First-principles data

Compound, Symmetry, Method, Result, experiment
PtO2, "Pnma, no. 62", r2SCAN, theoretical density 11.13 g/cc; energy relative to competing phases 24 meV/atom; cohesive energy (E_coh) 4.39 eV/atom, "PtO2 (phase not stated): density 10200 kg/m³, or 10.2 g/cm³ (298 K)"
Zn2MoO4(TeO3), P21, r2SCAN, theoretical density 4.96 g/cc; energy relative to competing phases -9 meV/atom; cohesive energy (E_coh) 4.49 eV/atom, "density 4.978 g/cm³ (monoclinic, from X-ray cell)"
YAgRb2F6, "I4/m, no. 87", r2SCAN, theoretical density 4.34 g/cc; energy relative to competing phases 39 meV/atom; cohesive energy (E_coh) 4.57 eV/atom, -
Bi2Cd2Ba, "I4/mmm, no. 139", r²SCAN+rVV10, theoretical density 8.08 g/cc; energy relative to competing phases 17 meV/atom; cohesive energy (E_coh) 2.51 eV/atom; electronic density of states at the Fermi level N(EF) 0.077 per eV per atom, -
LiAgGa2, Fm-3m, r2SCAN, theoretical density 6.58 g/cc; cohesive energy (E_coh) 2.66 eV/atom; electronic density of states at the Fermi level N(EF) 0.275 per eV per atom, -
Zn2Si2O9B2, "P21, no. 4", r²SCAN+rVV10, theoretical density 3.08 g/cc; energy relative to competing phases 92 meV/atom; cohesive energy (E_coh) 5.90 eV/atom, -
Zr2ZnN3, "R3m, no. 160", r²SCAN+rVV10, theoretical density 6.60 g/cc; energy relative to competing phases 70 meV/atom; cohesive energy (E_coh) 6.09 eV/atom; electronic density of states at the Fermi level N(EF) 0.21 per eV per atom, -
Sn2SrBa2O7, "I4/mmm, no. 139", r2SCAN, theoretical density 6.52 g/cc; energy relative to competing phases 15 meV/atom; cohesive energy (E_coh) 5.23 eV/atom, -